Simulation summary

According to HSE06, dolomite CaMgC2O6 has a lowest optical phonon frequency at Γ (imaginary shown as negative) of 159.1 cm^-1.

According to MS0, NbCo3 in Fmmm has a net magnetic moment μ of 0.84 μB/atom. As measured, NbCo3 (C15, Fd-3m) has a saturation moment per atom of 0.128 μB.

At the PBEsol level, CsYCdBr6 in P312, no. 149 shows an electron effective mass of 0.61 m0.

At the PET-OMAD-S (machine-learned potential) level, CdHg5Se3Te3 in P3m1 (remark: without LO-TO splitting) shows an ω_max(Γ) of 168 cm^-1.

At the HSE06 level, VGa in Cmcm (remark: without LO-TO splitting) shows an ω_max(Γ) of 329 cm^-1.

According to LDA, stannite-type copper zinc germanium selenide (-1% biaxial strain in the (001) plane) has a ΔE vs. the undeformed cell of 1.187 meV per atom and a half-trace of the in-plane stress tensor (compression negative) of -0.870 GPa.

At the HSE03 level, BaPt2Cu4 in I4/mmm shows a density of states N(E) averaged over approximately EF ± 0.2 eV of 0.319 states/eV per atom.

At the HSE12s level, Sn2CuIn in P4/mmm, no. 123 shows a density of states N(E) averaged over approximately EF ± 0.2 eV of 0.327 states/eV per atom.